According to r2SCAN+rVV10, an O atom (in O2S; bonded to S, and to Si of the surface) of reacted SO2 (inserted into a surface Si-Si bond) on H-terminated Si(100)-(2×1) (one H per dimer atom) (coverage 0.85 per nm²) (remark: other products may be lower) has an oxygen–sulfur bond length of 1.66 Å, an adsorbate–surface O–Si bond length of 1.67 Å and a z − z(top heavy atom of the adsorbate-free surface) of 1.2 Å.
At the r2SCAN+rVV10 level, an O atom (in CH3O3S; bonded to S) of reacted MeSO3H (split into CH3O3S (on Hf) and H (on O)) on hydroxylated ($\bar{1}$11) surface of monoclinic HfO$_2$ with 2.3 terminal and 2.3 bridging OH groups per nm² (coverage 0.76 per nm²) (remark: other products may be lower) shows an oxygen–sulfur bond length of 1.44 Å and a z − z(top heavy atom of the adsorbate-free surface) of 1.6 Å.
At the r2SCAN+rVV10 level, an O atom (bonded to S, and to Rh of the surface) of intact adsorbed SOCl2 on pristine Rh(111) (coverage 1.01 per nm²) (remark: at best metastable, as a reacted form is lower) shows an oxygen–sulfur bond length of 1.49 Å, an adsorbate–surface O–Rh bond length of 2.23 Å and a z − z(top heavy atom of the adsorbate-free surface) of 2.2 Å.